Computed values

With r2SCAN meta-GGA, we obtain for ScZrRuIr (space group F-43m) a formation enthalpy of -0.93 eV per atom.
Calculations on Y2MnNi3Ga4 (space group P-4m2) with r2SCAN meta-GGA yield a dNN(Ni–Ga) of 2.35 Å, a dNN(Mn–Ga) of 2.50 Å and a dNN(Y–Ni) of 3.05 Å.